First-principles data

Ba3TmRu2O9 (P63/mmc) / r2SCAN / field gradient Vzz (Ru) -9.43 ×10²¹ V/m² / field gradient's asymmetry (Ru) 0.00 / quadrupole coupling size (Ru) 105 MHz / highest NQR line (Ru) 31.5 MHz
Na2PbP2O7 (P-1) / r2SCAN + SOC / valence spin splitting 0.00 meV / valence spin splitting coefficient α 0.00 eV Å / conduction spin splitting 0.00 meV / conduction spin splitting coefficient α 0.00 eV Å
Ca2MgPt2In3 (No. 8) / r2SCAN / reflectance (450 nm) 52 % / reflectance (550 nm) 47 % / reflectance (633 nm) 53 % / reflectance (650 nm) 56 %
La4IrZn (No. 216) / r2SCAN / permittivity at 633 nm (ε1) -13 / permittivity at 633 nm (ε2) 21
CrNiGe (No. 189) / r2SCAN / field gradient Vzz (Cr) -0.66 ×10²¹ V/m² / field gradient's asymmetry (Cr) 0.15 / quadrupole coupling size (Cr) 2.38 MHz / highest NQR line (Cr) 1.19 MHz / field gradient Vzz (Ni) -1.40 ×10²¹ V/m² / field gradient's asymmetry (Ni) 0.92
L12 LuGa3 / r2SCAN / permittivity at 633 nm (ε1) -13 / permittivity at 633 nm (ε2) 35
Cr2Se2BrCl (No. 25) / r2SCAN+rVV10 / electron mass (along b) 0.21 m_e / electron mass (along a) 8.2 m_e / electron mass (along c) 12 m_e
Sr2CuGaO3S (No. 129) / r2SCAN / gap slope with pressure 89.2 meV/GPa / computed gap slope with log volume -9.15 eV / computed least direct gap slope with log volume -9.15 eV / hydrostatic bulk modulus 103 GPa